DFT results

Cs4SiGeS6 in Cm, monoclinic, at 4 GPa | DFT-HSE06 (remark: without LO-TO splitting) | maximum zone-center phonon frequency (no LO-TO splitting): 610 cm-1